DFT results

[LDA] Ga4AlAs2N3 in P1: me* = 0.10 m_e
[SCAN+rVV10] barium zirconium tin oxide (Ba4ZrSnO8) in Cmmm: me* = 0.54 m_e
[PBEsol] Sc2S2Se in Immm: me* = 0.42 m_e
[PBEsol] zinc cadmium telluride (Zn2Cd5Te7) in Imm2: me* = 0.06 m_e